crystal, space group, system, theory, result
rhombohedral MnSc₃Hf₃N₈, R3̄m, -, DFT-r2SCAN, elastic constant (C11) 460 GPa; elastic constant (C12) 113 GPa; elastic constant (C13) 118 GPa; elastic constant (C33) 408 GPa; elastic constant (C44) 167 GPa; elastic constant (C14) -18.0 GPa
orthorhombic Zr₆TaIr₅, Cmmm, -, DFT-r2SCAN, unscreened plasma energy of free electrons 4.23 eV; least unscreened plasma energy over polarisations 3.91 eV; lowest plasmon 11.88 eV; plasmonic quality −ε1/ε2 at 633 nm 0.19; sunlight absorbed by an opaque piece 37 %; daylight through a 10 nm film 19 %
tetragonal Zr₄VZn₃, P4/mmm, -, DFT-r2SCAN, mean Bader charge (Zr) 1.02 e; mean Bader charge (V) -0.68 e; mean Bader charge (Zn) -1.13 e
rhombohedral Sc₄Ru₂ZnGa, R3̄m, -, DFT-r2SCAN, absorption of a small sphere in water (400 to 700 nm) 14 μm²/μm³; absorption of a small sphere in water (700 to 1350 nm) 8.7 μm²/μm³
YCuZn11, C2/m, -, DFT-r2SCAN, permittivity at 633 nm (ε1) -4.0; permittivity at 633 nm (ε2) 24
RbTlZnF6, P312, -, DFT-r2SCAN, electron mass (in the ab plane) 0.78 m_e; electron mass (along c) 1.2 m_e
Ca2Cu4Zn3Al, P-4m2, -, DFT-r2SCAN, permittivity at 633 nm (ε1) -19; permittivity at 633 nm (ε2) 8.8
NaLiOsBr6, P-31c, -, r2SCAN+rVV10, quadrupole coupling size (Li) 0.013 MHz; highest NQR line (Li) 0.006 MHz; field gradient Vzz (Br) 38.5 ×10²¹ V/m²; field gradient's asymmetry (Br) 0.35; quadrupole coupling size (Br) 287 MHz; highest NQR line (Br) 147 MHz
orthorhombic Na₂ScSbS₄, Imma, -, r2SCAN + spin-orbit coupling, valence spin splitting 0.00 meV; valence spin splitting coefficient α 0.00 eV Å; conduction spin splitting 0.00 meV; conduction spin splitting coefficient α 0.00 eV Å
Ag5CuBr8, I-4, -, r2SCAN+U+rVV10, states at the Fermi level 0.82 per eV per atom
hexagonal Sc₃RhAl₃Sn₂, P6̄2m, -, DFT-r2SCAN, plasma frequency 2.89 eV; rms Fermi velocity 4.54 ×10⁵ m/s; resistivity times mean free path 27.4 ×10⁻¹⁶ Ω m²; lowest plasma frequency 2.88 eV; highest plasma frequency 2.92 eV; resistivity times mean free path along best axis 24.3 ×10⁻¹⁶ Ω m²
cubic Ta₃V₃C, Fd3̄m, -, DFT-r2SCAN, mean Bader basin volume (Ta) 16.2 Å³; mean Bader basin volume (V) 13.2 Å³; mean Bader basin volume (C) 11.5 Å³
tetragonal Mg₃Zn₂, P4₂/mnm, -, DFT-r2SCAN, bulk modulus 54 GPa
tetragonal Ce₂CoGa₉Ge₂, P4/nmm, -, DFT-r2SCAN, states at the Fermi level 0.53 per eV per atom
monoclinic LiTlP₂O₇, P2₁, -, r2SCAN + spin-orbit coupling, valence spin splitting 10 meV; valence spin splitting coefficient α 0.08 eV Å; conduction spin splitting 0.00 meV
tetragonal Y₂Au₄GaAl₃, P4̄m2, -, DFT-r2SCAN, energy of formation -0.8 eV/atom
orthorhombic MgSnAsP, I2₁2₁2₁, -, DFT-HSE06, calculated least direct gap 1.72 eV; calculated band gap with spin-orbit coupling 1.66 eV; calculated least direct gap with spin-orbit coupling 1.66 eV
monoclinic CsRb₂CeF₆, P2₁/c, -, r2SCAN+U, site moments (Ce) 0.93 μB
orthorhombic YTiS₃, Pnma, -, DFT-r2SCAN, elastic constant (C44) 24.5 GPa; elastic constant (C55) 51.0 GPa; elastic constant (C66) 56.6 GPa
hexagonal CaYbNi₄Ge₂, P6̄m2, -, DFT-r2SCAN, mean Bader basin volume (Ca) 14.3 Å³; mean Bader basin volume (Yb) 16.7 Å³; mean Bader basin volume (Ni) 16.2 Å³; mean Bader basin volume (Ge) 20.0 Å³
FePtAl, Cmcm, -, DFT-r2SCAN, magnetisation 0.82 T; spin polarisation at Fermi level -40 %
tetragonal Pt₂NiSn, P4/mmm, 119Sn Mössbauer spectrum, DFT-r2SCAN, isomer shift against CaSnO3 or SnO2 (Sn) 1.36 mm/s; quadrupole splitting (Sn) 0.16 mm/s; field gradient Vzz (Sn) -1.88 ×10²¹ V/m²; field gradient's asymmetry (Sn) 0.00
orthorhombic IrSe₂, Pnma, -, DFT-r2SCAN, states at the Fermi level 0.25 per eV per atom
monoclinic Ba₂(TeO₂)(TeO₃), Pm, -, DFT-r2SCAN, bulk over shear modulus 2.43; longitudinal sound speed 3.58 km/s; transverse sound speed 1.85 km/s; mean sound speed 2.07 km/s; Debye temperature 224 K; minimum lattice thermal conductivity 0.54 W/(m K)